Simulation summary

## Zr4V4Ni3Ru in Amm2
r2SCAN meta-GGA results
minimum Ni–Ni interatomic distance: 2.46 angstrom
minimum vanadium–nickel bond distance d$_{min}$: 2.46 angstrom
minimum vanadium–ruthenium bond distance d$_{min}$: 2.50 angstrom
minimum zirconium–nickel bond distance d$_{min}$: 2.93 angstrom

## MgAuZn2 in Pmmn
r2SCAN meta-GGA results
minimum gold–zinc bond distance d$_{min}$: 2.73 angstrom
minimum magnesium–gold bond distance d$_{min}$: 2.76 angstrom

## Al$_2$GaNi$_3$ in P4/mmm
r2SCAN meta-GGA results
minimum nickel–aluminum bond distance d$_{min}$: 2.48 angstrom
minimum nickel–gallium bond distance d$_{min}$: 2.49 angstrom

## RhSBr in C2/m
r2SCAN+rVV10 results
minimum rhodium–sulfur bond distance d$_{min}$: 2.30 angstrom
minimum rhodium–bromine bond distance d$_{min}$: 2.61 angstrom